Calculated properties

ωB97X-D3(BJ) gives the product complex of the gas-phase protolysis Pt(CH2CHCH2)2 + CH3C(O)OH → Pt(CH2CHCH2)(CH3C(O)O) + CH3CHCH2 (singlet) an entropy difference ΔS vs. free reactants (298 K, 1 bar) of -152.2 J/(mol K) and a net Hirshfeld charge on the first reactant moiety of 0.40 e.
harmonic transition-state theory on rev-vdW-DF2 predicts that the reaction Ni(tmeda)(C2H5)Cl* → Ni(tmeda)(C2H4)Cl* + H* on Ni(111) (tmeda: tetramethylethylenediamine) (remark: this method missed its lab check on barriers) has a log10(k_f/s⁻¹) at 200 °C of 8.1, a log10(k_f/s⁻¹) at 300 °C of 8.9, a log10(k_f/s⁻¹) at 400 °C of 9.5 and a log₁₀(k_−1/s⁻¹), reverse step, per site with θ = 1 for each reacting adsorbate, T = 300 °C of 5.0.
ωB97X-D3(BJ) gives the product complex of the gas-phase ligand exchange SiH3N(CH3)2 + In(CH3)3 → SiH2(CH3)(N(CH3)2) + InH(CH3)2 (2S+1 = 1) an In–H distance (bond formed in the reaction) of 1.75 Å and a Mayer bond order of the In–H bond formed in the reaction of 0.91.
harmonic transition-state theory on r²SCAN+rVV10//rev-vdW-DF2 predicts that the elementary step SiH3CH3* → CH3* + SiH3* over the Co/Si termination of CoSi(100) after deposition of 20.5 Co atoms per nm² (surface cell area 1.17 nm²) (remark: the same calculation in rev-vdW-DF2 missed its lab check on clean surfaces' barriers; the energy of spin polarization is rev-vdW-DF2's; a pose with a barely broken bond is lower; an adsorbed state may be short-lived; it may split as it lands; the path may rise further; only an estimate, as no saddle converged; the slab's lower magnetic state isn't used; further bonds break past the saddle) has a log10(k_f/s⁻¹) at 200 °C of 10.2, a log10(k_f/s⁻¹) at 300 °C of 10.5 and a log10(k_f/s⁻¹) at 400 °C of 10.8.
PBE0-D3(BJ) on r²SCAN+rVV10 geometries gives the reaction Si-O + CH3OH → Si-OCH3 + H-O of one molecule with one Si-O bond in amorphous SiOCN (hydrogen content 11 at.%, cell composition Si40O40N18C10H14) (at one 1.68 Å bond picked for a low product, with the attacked Si bonded to 2 O, 1 N and 1 C, and the leaving O to 2 Si at an angle of 153° to the bond) (remark: the same calculation in r2SCAN+rVV10 missed its lab check on reaction energies; the glass is a bond-switching model) an energy of the product minus that of the free molecule plus the empty glass of -0.98 eV.
r2SCAN predicts that Gd- and F-doped o-ZrO2 (Pca2₁), Gd on 12.5% of cation sites and F on 6.25% of anion sites (fully relaxed at zero stress, one Zr28Gd4O60F4 special quasirandom structure, uniform switching path that exchanges the polar and spacer layers) (remark: not checked against measurements) has a switching barrier E_b of 75.3 meV per formula unit, an energy offset of the reversed-polarization state from the starting state, without dopant migration of 64.4 meV per formula unit and a spontaneous polarisation along c, taken as half the switched charge of 46.0 μC/cm2.
HSE06-D3(BJ)//r²SCAN+rVV10 with a ωB97M-V cluster correction gives the etch step (*O)3Si(NH2) + H2O(g) → (*O)2Si(NH2)(OH) + *OH (H2O breaking the Si-O back bond) on α-cristobalite SiO2(101) slab terminated by 4.9 single Si–OH groups per nm² of surface (1.63 nm² surface cell) (remark: r2SCAN+rVV10 missed its lab check on barriers) an activation barrier relative to the adsorbed reactants of 1.77 eV.
RPBE predicts that Ru substituting for Al at the coincidence interface of Al-terminated θ-CuAl2(001) with Ti(0001) (areal solute density 1/1.08 nm⁻², commensurate 3:15 surface cells, θ = 15°, ε(Ti) = 0.1%, -3.6%) (remark: the same calculation in r2SCAN missed its lab check; an idealized interface, with no sites tried inside the Ti; the partner has distorted; the interface was relaxed in a higher electronic state; the conductor would break within itself first; the fracture surfaces are metastable) has a ΔW_sep per solute atom (Rice-Wang), solute on the Ti fracture surface, negative for embrittlement of 0.83 eV.
HSE06 predicts that Co on W's site beside O on Se's site in free-standing monolayer 2H-WSe2 (remark: not checked against measurements) has a binding energy E_b (neutral defects, positive if bound) of 0.44 eV.
PBEsol on HSE06 geometries predicts that a pair made of gallium on the silicon site and an interstitial oxygen atom (Ga_Si–O_i) in 4H-SiC (4H host, nearly Cs-symmetric S = 1/2 center at the silicon k site, net charge 0) has a total net spin on carbon atoms of 0.80 electrons, a total net spin on gallium atoms of 0.01 electrons, a total net spin on oxygen atoms of 0.10 electrons and a total net spin on silicon atoms of 0.09 electrons.
rev-vdW-DF2 predicts that the band of the antisymmetric Pt-C stretch of CH3 bonded to Pt (one mode per cell) at the reacting site after the step Pt(MeCp)Me3 → Pt(MeCp)Me2* + Me* on Ru(0001), with a quarter layer of O in hcp hollows (2×2) (cell area 1.0 nm²) (remark: the product may have lower forms) has a d_avg of the bonds involved in the stretching mode of 2.094 Å.
r2SCAN gives a pair made of substitutional sulfur and substitutional selenium (SSi–SeSi) in Si-I (total magnetization (μB): 1 for q = +1, 0 for q = 0) (remark: depends on the cell's size; this method missed its lab check) a (+/0) CTL above the VBM of 0.67 eV and a (+/0) CTL below the CBM of 0.10 eV.
PBEsol ΔSCF on r²SCAN+rVV10 geometries predicts that an O atom (in C12H27HfO3; bonded to C and Hf; one of 3 alike) of reacted Hf(OtBu)4 (split into C12H27HfO3 (on O) and C4H9O (on Mo)) on Mo(110) surface with a 1/2 ML (2×1) oxygen overlayer in threefold sites (surface concentration Γ = 0.55 nm⁻²) (remark: not checked against measurements; other products may be lower) has a core-level O 1s binding-energy shift (relative to O bonded to C and Hf in gaseous Hf(OtBu)4, after adding the adsorbate-free surface's work function) of -0.23 eV.
HSE06 on r²SCAN geometries gives an O atom (bonded to 2 Ga and 1 Zn; to 2 Ga and 2 Zn without the defect; 3.90 Å from the defect) at an O vacancy holding one H (charge -1; as H on metal; the missing O was bonded to 1 Ga and 3 Zn; nearest metals Zn at 1.3 Å, Ga at 1.7 Å, Zn at 2.0 Å, Zn at 2.1 Å and Zn at 3.2 Å) in a-Ga-Zn-O (cation ratio Ga:Zn = 1:2) (remark: such values missed their lab check; a learned potential made the glass; it may ionize in a larger cell; metals trap two of the electrons, and in HSE06 such forms are almost never as stable as charge +1) a NQCC C_Q for ¹⁷O of 4.88 MHz.
PBEsol on HSE06 geometries predicts that Ge on Al's site next to Hf on Al's site in wurtzite AlN (space group P63mc) (charge +1, spin 1/2, about C1 symmetry, nucleus: N with 3 Al at 1.89 to 1.92 Å and 1 Ge at 1.91 Å, 1.91 Å from the atom with the most spin) (remark: this charge is never the stable one) has an a_iso(¹⁴N) of 47.6 MHz, a ¹⁴N dipolar HFCC A_dip (A∥ = A_iso + 2A_dip) of 4.36 MHz, a C_Q(¹⁴N) of 1.69 MHz and a spin-up minus spin-down electron count in the atom's Voronoi cell of 0.101 electrons.
harmonic transition-state theory on optB88-vdW//rev-vdW-DF2 gives Si3H8* → SiH3SiH2SiH2* + H* on Ru/Si-terminated CsCl-type RuSi(110) with 14.4 Si/nm² preadsorbed (surface cell area 0.97 nm²) (remark: the same calculation in rev-vdW-DF2 missed its lab check on clean surfaces' barriers; the surface itself rearranges) a log₁₀(k_−1/s⁻¹), reverse step, per site with θ = 1 for each reacting adsorbate, T = 300 °C of 1.7.